Computed values

| Formula | Symmetry | System | Method | Remark | Result | experimental value |
|---|---|---|---|---|---|---|
| Pb2MnO3 | Immm | - | HSEsol | not the ground state | lowest optical phonon at the zone centre (negative if imaginary) -111.2 cm⁻¹ | - |
| NaGaSnO4 | I-4 | - | HSE | - | formation energy -1.74 eV per atom | - |
| Cu4Ag4Ge | I4/mmm | - | r²SCAN | - | density of states within about 0.4 eV of the Fermi level 0.271 states/eV per atom; highest zone-centre vibration of the computed cell 190.9 cm⁻¹; energy of mixing from Cu8Ge and Ag8Ge in the I4/mmm structure 117.8 meV/atom | - |
| PdCo2InSb | P3m1 | - | MS-PBEl | - | density of states within about 0.2 eV of the Fermi level 0.655 states/eV per atom | - |
| AgTlGeCl6 | P312 | - | GGA-PBEsol | - | elastic constant C13 13.47 GPa; elastic constant C33 18.25 GPa; elastic constant C44 8.29 GPa; Poisson's ratio (Hill average) 0.373; longitudinal speed of sound in a polycrystal 2.578 km/s; transverse speed of sound in a polycrystal 1.159 km/s | - |
| IrN2 | P21/c | +2.4% biaxial strain in the (010) plane | r²SCAN | - | lowest optical phonon at the zone centre (negative if imaginary) 165.7 cm⁻¹ | - |
| Ag2CdO4 | I41/a | - | N12 | - | volume 12.4 Å³ per atom | - |
| CsGaTe2 | P-1 | - | DD-RSH-CAM | - | theoretical smallest direct gap 3.191 eV | - |
| CaCu2SiS4 | I-42m | - | DFT-LDA | - | mean electron effective mass 0.22 electron masses | - |
| Ba2AlTaO6 | Fm-3m | - | GGA-PBEsol | - | Poisson's ratio (Hill average) 0.252; longitudinal speed of sound in a polycrystal 6.405 km/s; transverse speed of sound in a polycrystal 3.690 km/s; elastic Debye temperature 525.5 K | - |
| Cd4SbAsI2 | I-4 | - | HSE | without LO-TO splitting | highest zone-center phonon frequency 232 cm⁻¹ | - |
| ScAgSnS3 | Cmc21 | - | HSE | - | formation energy -1.07 eV per atom | - |
| Ge2As2S5 | P-3m1 | - | DFT-LDA | - | volume 18.9 Å³ per atom | - |
| V6WO12 | R-3 | - | HSE | - | formation energy -2.61 eV per atom | - |
| iron palladium | I41/amd | ε_biax = +1% in the (001) plane | LAK | - | density of states within about 0.2 eV of the Fermi level 0.851 states/eV per atom; mean Fermi velocity 3.166 10⁵ m/s; spin polarisation near the Fermi level -73.86 %; largest spin moment on one atom 3.296 μB | unstrained FePd (CuAu (L1_0) type, ordered, P4/mmm): ordered moment 2.9 μB (for Fe, extrapolated to 0 K, neutron diffraction and magnetization) |
| BiSbSeTe2 | P2/m | - | r2SCAN+D3(BJ) | - | shortest distance from Bi to its first shell of neighbours 3.043 Å; longest distance from Bi to its first shell of neighbours 3.058 Å | - |
| TaTiC | Cm | using the TaVC cell parameters | HSE | - | density of states within about 0.2 eV of the Fermi level 0.379 states/eV per atom | - |
| CaMgLi | I4mm | - | HSE | - | density of states within about 0.2 eV of the Fermi level 0.541 states/eV per atom; mean Fermi velocity 5.946 10⁵ m/s; shear modulus (Hill average) 14.58 GPa; Young's modulus (Hill average) 35.62 GPa; elastic constant C11 34.52 GPa; elastic constant C12 14.30 GPa | - |
| B2NP | P-4m2 | - | GGA-PBEsol | - | lowest optical phonon at the zone centre (negative if imaginary) 255.6 cm⁻¹ | - |
| PdNiSi | P4/nmm | - | GGA-PBEsol | - | formation energy -0.73 eV per atom | - |
| ordered ZrAl0.5In0.5 | Pmmm | - | DFT-LDA | - | theoretical band gap 0.00 eV | - |
| InGa2Al2As5 | I-4m2 | -1.5% uniaxial strain along [110] | HSE | - | lowest optical phonon at the zone centre (negative if imaginary) 54.53 cm⁻¹ | - |
| Co3Al2Ge2 | Immm | ε_biax = +0.5% in the (100) plane | r²SCAN | - | lowest optical phonon at the zone centre (negative if imaginary) 109.3 cm⁻¹ | - |
| Al4NPAs2 | P-42m | - | DFT-LDA | - | lowest optical phonon at the zone centre (negative if imaginary) 106.8 cm⁻¹ | - |